{"compound": "Br-covered Si(100)-p(2×1) with all dimers doubly occupied (one Br per dimer Si)", "system": "Mo atom (in Cl2MoO2; bonded to 2 O and 2 Cl, and to Br of the surface) of reacted MoO2Cl2 (turned into BrCl2MoO2 (with Br from the slab, on Si)), surface coverage 0.85 nm⁻²", "method": "r²SCAN ΔSCF on r²SCAN+rVV10 geometries", "remark": "its lab check passed, but had no case like this; its calibration, in a metal, may not carry over; other products may be lower; less sure, as electrons probably drifted into a level that the hole pulls down; functionals disagree widely; less sure for a transition metal in a compound", "binding energy Eb of the molybdenum 3d5/2 level with respect to the vacuum level of the surface without adsorbates (calibrated to one measured line) [eV]": 236.63}
{"compound": "beta-Ga2O3 (010) (clean surface)", "system": "Mo atom (bonded to 6 F, and to O of the surface) of intact adsorbed MoF6, surface coverage 0.73 nm⁻²", "method": "HSE06 ΔSCF on r²SCAN+rVV10 geometries", "remark": "its lab check passed, but had no case like this; the surface is metastable, as it has a lower form; partly dissociated, with a bond stretched by over 18%; its calibration, in a metal, may not carry over; at best metastable, as a reacted form is lower; a bond of the surface opens; less sure, as electrons probably drifted into a level that the hole pulls down; functionals disagree widely; less sure for a transition metal in a compound", "binding energy Eb of the molybdenum 3d5/2 level with respect to the vacuum level of the surface without adsorbates (calibrated to one measured line) [eV]": 240.90}
{"compound": "clean (100) facet of the cubic polymorph of TaN (distorted structure)", "system": "Mo atom (in ClMoO2; bonded to 2 O and Cl, and to N and Ta of the surface) of the adsorbed product of the step MoO2Cl2 → MoO2Cl* + Cl*, surface coverage 0.65 nm⁻²", "method": "PBEsol ΔSCF on r²SCAN+rVV10 geometries", "remark": "its lab check passed, but had no case like this; the thin slab distorts; the surface is metastable, as it has a lower form; the program warned about the relaxation's electronic state; the slab is probably too thin, so it may be 0.4 eV off; its calibration, in a metal, may not carry over; the product may have lower forms; less sure for a transition metal in a compound", "Mo 3d5/2 BE (vs. EF, one-point calibration to experiment) [eV]": 228.51}
{"compound": "W(110)-(2×1)-O (θ = 1/2, 3-fold hollow sites)", "system": "Mo atom (in C5MoO5; bonded to 5 C, and to O of the surface) of reacted Mo(CO)6 (split into C5MoO5 (on O) and CO (on W)), surface coverage 0.88 nm⁻²", "method": "RPBE ΔSCF on r²SCAN+rVV10 geometries", "remark": "its lab check passed, but had no case like this; its calibration, in a metal, may not carry over; other products may be lower; less sure for a transition metal in a compound", "Mo 3d5/2 BE (vs. EF, one-point calibration to experiment) [eV]": 228.11}
{"compound": "clean (110) surface of molybdenum", "system": "surface Mo atom (bonded to 10 Mo, and to 2 C and Co of the adsorbate; 0.2 Å above the adsorbate-free surface's top heavy atom) beside intact adsorbed dicobalt hexacarbonyl tert-butylacetylene, surface coverage 0.65 nm⁻²", "method": "r²SCAN ΔSCF on r²SCAN+rVV10 geometries", "remark": "its lab check passed, but had no case like this; partly dissociated, with a bond stretched by over 18%", "Mo 3d5/2 BE (vs. EF, one-point calibration to experiment) [eV]": 227.98, "EB(Mo 3d5/2) − EB(substrate Mo 3d5/2) [eV]": 0.08, "initial-state part of BE(Mo 3d5/2) − BE(substrate Mo 3d5/2) [eV]": 0.22, "Mo 3d5/2 final-state shift vs. the substrate line [eV]": -0.14}
{"compound": "Mo(110)/a-SiO2/Mo(110) stack with 1.8 extra O atoms per nm²", "system": "Mo atom (bonded to 1 F at 2.14 Å, 1 O at 2.22 Å and 8 Mo at 2.65 to 3.17 Å; bonded to the added F; in the electrode's outer plane) at interstitial F (1.7 Å into the amorphous SiO2 from the electrode's outer plane) in a stack", "method": "PBEsol ΔSCF on r²SCAN geometries", "remark": "atoms' shifts narrowly missed their lab check; one small model of the interface; the stack has a lower, rebuilt form", "Fermi-level-referenced Mo 3d5/2 binding energy (calibrated with one measured line) [eV]": 228.31, "ΔEB(Mo 3d) relative to the electrode-interior average without the defect [eV]": 0.18, "ΔE_init(Mo 3d) relative to the mean binding energy inside the electrode of the defect-free cell [eV]": 0.38, "Mo 3d CLS, final-state part (ref. electrode interior mean, no defect) [eV]": -0.20}
{"compound": "InP(110) (clean surface)", "system": "Mo atom (bonded to 2 O and 2 Cl, and to P of the surface) of intact adsorbed MoO2Cl2, surface coverage 0.68 nm⁻²", "method": "PBEsol ΔSCF on r²SCAN+rVV10 geometries", "remark": "its lab check passed, but had no case like this; its calibration, in a metal, may not carry over; less sure, as electrons probably drifted into a level that the hole pulls down; functionals disagree widely; less sure for a transition metal in a compound", "binding energy Eb of the molybdenum 3d5/2 level with respect to the vacuum level of the surface without adsorbates (calibrated to one measured line) [eV]": 235.87}
{"compound": "Si0.5Ge0.5(100) passivated with OH on the Si end and H on the Ge end of every dimer, switching sides from one dimer to the next in the row", "system": "Mo atom (in F6Mo; bonded to 6 F, and to Ge of the surface) of reacted MoF6 (split into F5Mo (on Ge) and F (on Si)), surface coverage 0.82 nm⁻²", "method": "r²SCAN ΔSCF on r²SCAN+rVV10 geometries", "remark": "its lab check passed, but had no case like this; one random arrangement of the alloy; its calibration, in a metal, may not carry over; other products may be lower; less sure, as electrons probably drifted into a level that the hole pulls down; functionals disagree widely; less sure for a transition metal in a compound", "binding energy Eb of the molybdenum 3d5/2 level with respect to the vacuum level of the surface without adsorbates (calibrated to one measured line) [eV]": 236.06}
{"compound": "bare (001) surface of C54-TiSi2", "system": "Mo atom (in Cl3Mo; bonded to 3 Cl, and to 2 Si and 2 Ti of the surface) of reacted MoCl5 (split into Cl3Mo (on Si and Ti) and 2 × Cl (on Ti)), surface coverage 0.64 nm⁻²", "method": "PBEsol ΔSCF on r²SCAN+rVV10 geometries", "remark": "its lab check passed, but had no case like this; the thin slab distorts; the surface is metastable, as it has a lower form; may be in another magnetic state; its calibration, in a metal, may not carry over; other products may be lower; about the mean of a spin-split line; less sure for a transition metal in a compound", "Mo 3d5/2 BE (vs. EF, one-point calibration to experiment) [eV]": 227.64}